r2SCAN predicts that a neutral Ag-on-Al antisite (site 2 of 3) in Ba2Ag3Al4Sn (space group P-4m2) (30-atom cell, from the pure elements) has a defect formation energy of 0.20 eV.